Computed values

According to BLYP+D3, the neutral point defect V<sub>Mg</sub> (next to 4 Se and 2 Te) in Pb<sub>2</sub>Mg<sub>2</sub>Se<sub>3</sub>Te [P1] (32-site supercell, all Δμ = 0 relative to the elemental phases) (remark: doubtful: it includes the strain energy of another functional's geometry) has a formation energy of 3.47 eV.
According to rVV10, the neutral point defect Xe<sub>i</sub> in I [P2/c] (32-site supercell, all Δμ = 0 relative to the elemental phases) has a formation energy of 1.82 eV.
At the r2SCAN+rVV10 level, the neutral point defect Os<sub>Fe</sub> in double perovskite OsFeCa<sub>2</sub>O<sub>6</sub> (40-site supercell, all Δμ = 0 relative to the elemental phases) (remark: doubtful) shows a formation energy of 1.95 eV.
At the r2SCAN+rVV10 level, the neutral point defect Sc<sub>Se</sub> in Sc<sub>5</sub>Se<sub>4</sub>S [I4/m] (30-site supercell, all Δμ = 0 relative to the elemental phases) shows a formation energy of 6.44 eV.
According to DFT (PBEsol), the neutral point defect V<sub>Ga</sub> (site 1 of 4) in Ga<sub>9</sub>In<sub>2</sub>Mg [P4/mmm] (24-site supercell, all Δμ = 0 relative to the elemental phases) (remark: doubtful) has a formation energy of 0.35 eV.
At the hybrid DFT (HSE06) level, the neutral point defect V<sub>Al</sub> (site 4 of 4) in Al<sub>4</sub>Ga<sub>2</sub>InN<sub>7</sub> [R3m] (42-site supercell, all Δμ = 0 relative to the elemental phases) (remark: doubtful: it includes the strain energy of another functional's geometry) shows a formation energy of 9.73 eV.
At the DFT-LDA level, the neutral point defect V<sub>Ga</sub> (4-fold site) in Ga<sub>5</sub>InSr<sub>5</sub> [P-6m2] (33-site supercell, all Δμ = 0 relative to the elemental phases) (remark: doubtful: it includes the strain energy of another functional's geometry) shows a formation energy of 1.53 eV.
At the r2SCAN+D3(BJ) level, the neutral point defect V<sub>S</sub> (site 6 of 7) in Sn<sub>3</sub>ZrS<sub>7</sub>Se [Pm] (36-site supercell, all Δμ = 0 relative to the elemental phases) shows a formation energy of 2.02 eV.
According to DFT (PBEsol), the neutral point defect V<sub>Al</sub> in AlFeF<sub>6</sub> [P-31c] (48-site supercell, all Δμ = 0 relative to the elemental phases) has a formation energy of 12.76 eV.
According to hybrid DFT (HSE06), a neutral N interstitial in Li2IrSi3 [P63/mmc] (36-atom cell, from the pure elements) (remark: doubtful: it includes the strain energy of another functional's geometry) has a formation energy of 0.65 eV.
At the DFT (PBEsol) level, the neutral point defect V<sub>Ge</sub> (site 2 of 8) in Ge<sub>8</sub>S<sub>3</sub>Se<sub>4</sub>Te [Cm] (48-site supercell, all Δμ = 0 relative to the elemental phases) shows a formation energy of 0.38 eV.
According to DFT (PBEsol), the neutral point defect V<sub>Cu</sub> in Mn<sub>2</sub>Cu<sub>2</sub>Ca<sub>3</sub>As<sub>4</sub> [P-3m1] (33-site supercell, all Δμ = 0 relative to the elemental phases) has a formation energy of 0.31 eV.
According to r2SCAN+D3(BJ)-ATM, a neutral Sn vacancy (site 3 of 4) in Y3Sn7 [Cmmm] (30-atom cell, Y-rich) has a formation energy of -0.03 eV.
According to r2SCAN+SOC, the neutral point defect Ga<sub>Sn</sub> in SnAlGa<sub>5</sub> [P4/mmm] (28-site supercell, all Δμ = 0 relative to the elemental phases) has a formation energy of -0.04 eV.
At the OFR2 level, a neutral Al vacancy in TaWMo4Al2 [R-3m] (32-atom cell, from the pure elements) (remark: doubtful: it includes the strain energy of another functional's geometry) shows a formation energy of 2.36 eV.
At the DFT (r2SCAN) level, the neutral point defect Ti<sub>In</sub> in InTi<sub>3</sub>O [Cmcm] (30-site supercell, all Δμ = 0 relative to the elemental phases) shows a formation energy of 0.63 eV.